Simulation summary

crystal & symmetry & system & method & remark & result \\
\hline
α-quartz GeO$_2$ & - & N$_\text{O}$, charge +1, spin 1, about C1 symmetry, nucleus: O with 2 Ge at 1.75 Å, 3.05 Å from the atom with the most spin & hybrid DFT (HSE06) & a lower, rearranged state exists & ¹⁷O principal hyperfine coupling constant (smallest in magnitude) -2.56 MHz; intermediate-magnitude principal value of the ¹⁷O hyperfine tensor -2.66 MHz; largest-magnitude principal value of the ¹⁷O hyperfine tensor -6.52 MHz; core contribution to the ¹⁷O Fermi contact term 0.82 MHz \\
vacancy-compensated Sb-doped Pca2₁ ZrO$_2$, Sb on 18.8% of cation sites and vacancies on 4.69% of O sites & - & σ = 0, Zr$_{26}$Sb$_6$O$_{61}$ SQS (one configuration), monodomain, direction 1 = longest axis, direction 3 = +P defined from the fluorite structure & hybrid DFT (HSE06) & not checked against measurements & stiffness coefficient C44 74 GPa; stiffness coefficient C55 31 GPa; stiffness coefficient C66 86 GPa \\
K$_3$Au$_5$Tl & #74 & r2SCAN-optimized geometry with lattice parameters a < c < b & LAK + Boltzmann transport with a constant mean free path & the same calculation in r2SCAN missed its lab check & apparent carrier concentration from the magnitude of the mean Hall coefficient at 295 K 0.578 ×10²² cm⁻³; Hall-effect mobility at 295 K per nm of carrier mean free path 2.82 cm²/Vs \\
the gas-phase ion-pair formation e⁻ + GaMe2(OiPr) → GaMe2⁺ + OiPr⁻ + e⁻ & - & - & CCSD(T)//ωB97X-D3(BJ) & not checked against measurements & thermochemical threshold E$_{th}$(0 K) 8.44 eV \\
dissociation of adsorbed CH$_3$CH into adsorbed CH$_3$C and H on Mo(110) & - & - & RPBE//rev-vdW-DF2 & - & forward activation barrier from the adsorbed reactant 0.09 eV \\
C$_2$H$_4$ on Al/Co-terminated CoAl(110) & - & - & detailed balance with unit sticking on optB88-vdW//rev-vdW-DF2 & the same calculation in rev-vdW-DF2 missed its lab check on binding energies & log10 k$_{des}$ (s⁻¹) at 200 °C 4.0; log10 k$_{des}$ (s⁻¹) at 300 °C 6.3; log10 k$_{des}$ (s⁻¹) at 400 °C 7.8 \\
amorphous In-Zn mixed oxide with a molar In-to-Zn ratio of 5:1 & - & O atom (bonded to 4 In at 2.11 to 2.29 Å), non-defective cell, melt-quench realization 2 & DFT (r2SCAN) & such values missed their lab check; a learned potential made the glass & nuclear quadrupole coupling constant C_Q of ¹⁷O 3.12 MHz; η$_Q$ 0.74 \\
bare Ge(100), with buckled dimers (p(2×2)) & - & 1.28 nm² cell & HSE06//r2SCAN+rVV10 & - & highest occupied energy level in the top half of the slab with respect to vacuum -5.07 eV; LUMO level of the upper half of the slab relative to vacuum -4.41 eV \\
wurtzite Al$_{0.67}$Sc$_{0.33}$N(0001) film sandwiched between two Pt(111) electrodes under short-circuit boundary conditions & - & 8 cation planes thick, ordered alloy with zigzag chains of the rarer cation, fcc Pt strained to fit the film, abrupt single-domain model, with 1/3 N removed for each outermost cation at its top interface, polarized away from the top interface & PBEsol on r2SCAN+rVV10 geometries & not checked against measurements & out-of-plane electric field in the film (negative when opposite to the polarization) 3.1 MV/cm \\
Σ5 (210)[001] symmetric tilt grain boundary in L12 Al3Sc & - & - & RPBE & not checked against measurements & work of separation 1.89 J/m² \\
wurtzite Ga$_{0.75}$Sc$_{0.25}$N with 2.08% La on the cation sublattice & - & σ = 0, monodomain, single SQS configuration, Ga$_{35}$Sc$_{12}$LaN$_{48}$ & DFT (PBEsol) & not checked against measurements & stiffness coefficient C11 274 GPa; stiffness coefficient C12 133 GPa; stiffness coefficient C13 114 GPa; stiffness coefficient C33 246 GPa; stiffness coefficient C44 71 GPa \\
180° domain wall of (100) orientation in ZrO$_2$ in its polar orthorhombic Pca2_1 structure & - & tetragonal pattern retained, polar layers in registry, +1% biaxial strain perpendicular to the polar axis & r2SCAN+rVV10 & not checked against measurements & calculated energy band gap (of a single domain, on the supercell's k-mesh) 4.40 eV; calculated energy band gap (with the walls, on the supercell's k-mesh) 4.36 eV; VBM shift relative to a single domain 0.00 eV; change in conduction band minimum from the single-domain value -0.04 eV \\
Si & - & N$_\text{i}$-O$_\text{i}$, charge +1, Cs symmetry, local vibrational mode: the 4th highest of 6 & DFT (r2SCAN) & - & mode KE fraction on one Si (1.74 Å from defect N) 0.50; mode KE fraction on one Si (1.72 Å from defect N) 0.21; fractional contribution of the defect's oxygen atom to the kinetic energy of the mode 0.11; mode KE fraction on one Si (1.75 Å from defect N) 0.07; mode KE fraction on one Si (1.78 Å from defect O) 0.03; modal KE fraction (nearby Si, higher value of 2) 0.03 \\
POF$_3$ adsorbate on Rh(211) & - & - & r2SCAN+rVV10//rev-vdW-DF2 & the same calculation in rev-vdW-DF2 missed its lab check; some starts fell apart, so it may be short-lived; the slab's lower magnetic state isn't used & E$_{ad}$ (negative = bound) -1.05 eV; formation energy (gas-phase reference states: H$_2$O, PH$_3$, HF, H$_2$) -3.09 eV \\
bare Ru(0001) & - & reaction HfCp(OMe)3 → C8H13HfO3* + H* (by C-H scission; HfCp(OMe)3 = (cyclopentadienyl)trimethoxohafnium) at a full inhibitor layer of (dimethylamino)trimethylsilane (bound by SiMe3(NMe2) → SiC5H14N* + ½ H2; 1.9 per nm²), 1.57 nm² cell, gas at 10 Pa & transition-state theory on rev-vdW-DF2//r2SCAN+rVV10 & not checked against measurements; assumes that the H is carried off; the inhibitors move aside, over an unknown barrier; with estimated vibrations & log10(r$_{net}$ / s⁻¹) per site at 150 °C, competing reactions neglected -14.1; log10(r$_{net}$ / s⁻¹) per site at 250 °C, competing reactions neglected -12.6; log10(r$_{net}$ / s⁻¹) per site at 350 °C, competing reactions neglected -11.5 \\
gaseous Si(NMe2)3(OtBu) & - & - & PBE0-D3(BJ) & - & central-atom-to-ligand Si-N distance 1.719 Å; central-atom-to-ligand Si-O distance 1.639 Å; IAO partial charge of the central Si atom 1.55 e; QTAIM charge on the central Si 3.18 e \\
gas-phase ion-pair formation e⁻ + Si(CH2Ph)F3 → SiF3⁻ + CH2Ph⁺ + e⁻ & - & - & B2GP-PLYP-D3(BJ)//ωB97X-D3(BJ) & not checked against measurements & thermochemical threshold E$_{th}$(0 K) 8.53 eV \\
NiAl (CsCl structure) Σ3 (111)[1$\bar{1}$0] STGB containing interstitial B & - & solute coverage of 1.76 nm⁻² & PBEsol + Landauer transport & the same calculation in r2SCAN missed its lab check on pure metals' clean boundaries; may not be converged & ΔRA relative to the clean boundary 0.013 fΩ m²; area-specific resistance 0.692 fΩ m²; mean reflection coefficient for electrons 42.9 %; G/A (Landauer) 0.6196 ×10¹⁵ S/m² \\
one Sc atom on free-standing pristine hexagonal bilayer SiO2 & - & at the transition state for passing through & r2SCAN+rVV10 & - & deformation energy, E$_{def}$, of the 2D sheet 0.33 eV \\
α-Al$_2$O$_3$ & #167 & H$_\text{i}$, at the global minimum of its migration energy profile & DFT (PBEsol) & not checked against measurements & V$_{rel}$ (q = +1, E$_F$ = VBM) 3.0 Å3; relaxation volume for q = +1, E$_F$ at the CBM 11.2 Å3 \\
isolated Ca⁰–Lu⁰ atom pair & - & ΔE = E$_{pair}$ − ΣE_atom, lowest electronic state identified & scalar-relativistic r2SCAN & not checked against measurements & interaction energy at a separation of 1.3 Å 40.60 eV; interaction energy at a separation of 1.4 Å 27.63 eV; interaction energy at a separation of 1.5 Å 18.92 eV; interaction energy at a separation of 1.6 Å 13.04 eV; interaction energy at a separation of 1.8 Å 6.389 eV; interaction energy at a separation of 2 Å 3.141 eV \\
perovskite SrTiO3 with 1 Mg for Ti and 2 Ta for Ti in 4 formula units & - & lowest arrangement found, stress-free, space group P-1, pseudocubic axes a ≤ b ≤ c & PBEsol on r2SCAN+rVV10 geometries & not checked against measurements; its symmetry isn't settled & a-axis Born effective charge averaged over the O atoms -2.77 e; mean Born effective charge Z*$_{bb}$ of O -2.76 e; average c-axis Born charge of oxygen -2.83 e \\
bare monoclinic HfO2(-111) & - & C atom (bonded to 3 H and C; 1.9 Å above the adsorbate-free surface's top heavy atom; one of 2 alike) of intact adsorbed AlEt3, coverage 0.76 per nm² & r2SCAN ΔSCF on r2SCAN+rVV10 geometries & not checked against measurements & C 1s binding energy shift relative to C bonded to 3 H and C in gas-phase AlEt3 -0.64 eV; initial-state part of the C 1s shift (relative to C bonded to 3 H and C in gaseous AlEt3) 0.64 eV; final-state (screening) part of the C 1s shift (relative to C bonded to 3 H and C in gaseous AlEt3) -1.28 eV \\
the gas-phase dissociation RhCp(CO)(PMe3) → Rh(CO)(PMe3) + Cp & - & - & B2GP-PLYP-D3(BJ)//ωB97X-D3(BJ) & not checked against measurements & BDE at 0 K 4.09 eV \\